First-principles data

We ran HSE06 on r2SCAN geometries on an O atom (bonded to 3 Zn; 2.74 Å from the defect) at an O vacancy (charge 0; the missing O was bonded to 4 Zn; nearest metals Zn at 1.6 Å, Zn at 1.8 Å, Zn at 1.8 Å, Zn at 2.9 Å and Zn at 3.1 Å) in amorphous In-Ga-Zn-O (In:Ga:Zn = 1:3:6) (remark: such values missed their lab check; a learned potential made the glass) and found that its quadrupole coupling C_Q of ¹⁷O is 3.16 MHz. When an O atom (bonded to 2 In and 2 Zn; 3.44 Å from the defect) at an O vacancy (charge 0; the missing O was bonded to 2 Ga and 1 Zn; nearest metals Ga at 1.3 Å, Zn at 1.9 Å, Ga at 2.7 Å, Zn at 2.8 Å and In at 3.4 Å) in amorphous In-Ga-Zn oxide (In:Ga:Zn = 2:1:2) is calculated with HSE06 on r2SCAN geometries (remark: such values missed their lab check; a learned potential made the glass; includes a lasting rearrangement of the glass), the quadrupole coupling C_Q of ¹⁷O is -2.53 MHz.